At the HSE06+D3 level, monoclinic TeSe2 (space group C2) (uniaxial ε_[010] = -3%, ε⊥ = 0) shows a mean distance to the nearest neighbour of 2.443 Å, a shortest distance from Se to its first shell of neighbours of 2.379 Å and a longest distance from Se to its first shell of neighbours of 2.572 Å.
According to r²SCAN+D3(BJ), Mg2PdO4 (space group Cmmm) (remark: doubtful) has a mean electron mass of 0.74 m_e.
According to B1WC, trigonal ordered Rb0.5Li0.5AgTe (space group P-3m1) has a calculated smallest direct gap of 1.529 eV.
At the GGA-PBEsol level, Fe2PbO4 (space group Fd-3m) (remark: not the ground state) shows a bulk modulus of 134 GPa.
According to GGA-PBEsol, hexagonal Al3Zn2Sc (space group P6/mmm) has a bulk modulus of 83 GPa.
At the r²SCAN level, Na2Hg2TeSe (space group C2/m) shows an energy of formation of -0.64 eV/atom.
According to HSE, orthorhombic ordered Sn0.25Si0.75 (space group Imm2) has a volume of 23.3 Å³/atom.
At the HSE level, double perovskite ReBa2LiO6 (space group Fm-3m) shows a lattice constant a of 8.118 Å, a density of 7.000 g/cm³ and a mean distance to the nearest neighbour of 2.108 Å. As measured, it has a = 8.118 Å (cubic ordered perovskite).